Compound & Space group & Case & Method & Remark & Result \\
\hline
RhPr3Te4 & I-42d & elements: metals & r²SCAN+rVV10 & another defect is cheaper & minimum anti-site pair energy 5.33 eV \\
MgAgSeI & Pca2_1 & - & r²SCAN+rVV10 & - & net magnetization 0.00 μB per atom \\
RhCuAl2 & Fm-3m & - & r²SCAN & - & crystallographic density Dx 6.96 g cm⁻³; energy above the lowest-energy combination of other phases 80 meV/atom; cohesive energy of the solid 4.80 eV/atom; D(EF) 0.33 per eV per atom \\
TiCd14Te16 (103) & P-42m & - & r²SCAN+rVV10 & - & specific surface energy 0.39 J m⁻² \\
Ga3Ni5B2 & P4/mbm & - & r²SCAN & - & crystallographic density Dx 8.28 g cm⁻³; energy above the lowest-energy combination of other phases 147 meV/atom; cohesive energy of the solid 4.63 eV/atom; D(EF) 0.34 per eV per atom \\
ZnYF5 & C2/c & - & PBE0 & - & calculated smallest direct band-gap energy Eg,dir 8.47 eV; crystallographic density Dx 4.03 g cm⁻³; energy above the lowest-energy combination of other phases 30 meV/atom \\
CuLuO2 & P6_3/mmc & - & r²SCAN & - & EST (hole) 0.13 eV; depth of the hole polaron level 0.73 eV \\
ZnNiAs & P-43m & - & r²SCAN & - & formation energy per atom -0.25 eV/atom \\